crystal; space group; system; functional; result
Ru2YAs2; I4/mmm, #139; -; DFT-r2SCAN; "r2SCAN electron-phonon resistivity at 300 K in the lowest-resistivity direction 18.68 μΩ-cm; resistivity anisotropy ρ_max/ρ_min (r2SCAN) 3.1; phonon-limited electrical resistivity at 77 K from the Ziman formula 6.03 μΩ-cm; r2SCAN relative temperature coefficient of the electron-phonon resistivity, d(ln ρ)/dT, at 300 K 0.36 % per K; Drude momentum relaxation time at T = 300 K calculated with r²SCAN 8.6 fs; r2SCAN plasma frequency 4.08 eV"
Tl4OHCl3; P1, #1; -; DFT-r2SCAN; theoretical electronic band gap 2.6 eV
Ga5Pt3Si; P3m1, #156; -; DFT-r2SCAN; "solar absorptance of a flat surface 25 %; plasmonic figure of merit −ε′/ε″ at 633 nm 1.97; reflectivity R(λ = 633 nm) 79 %; daylight transmittance at a film thickness of 10 nm 51 %; reflectance contrast between polarisations at 633 nm 2 points; second-highest principal plasma energy divided by the highest 1"
Rb3LuP2O8; P-3, #147; -; DFT-r2SCAN; magnetization M 0.0 μ_B/atom
Sr2NI; R-3m, #166; -; HSE06+D3; magnetization M 0.0 μ_B/atom
Sn2AlLiAs4; I-4, #82; gap: G0W0, wavelength: 589, thickness: 100; r²SCAN+rVV10 with independent particles and G0W0's gap, where absorption reaches 1 per μm; threshold energy hν for an absorption coefficient of 1 per micron 1.54 eV
Sc3Dy2S6; C2/m, #12; -; DFT-r2SCAN; "shear modulus of elasticity 55 GPa; E-modulus 135 GPa"
In3Te4Cl; Cm, #8; -; r²SCAN+rVV10, averaged at 300 K; avg. m_h* 0.80 m_e